gas-phase reaction AsMe2(tBu) → AsMe2 + tBu / a collision-limit estimate on CCSD(T)//PBE0-D3(BJ) (remark: not checked against measurements) / upper bound on log10(k∞/s⁻¹) at 200 °C -7.2 / upper bound on log10(k∞/s⁻¹) at 300 °C -2.5 / upper bound on log10(k∞/s⁻¹) at 400 °C 0.9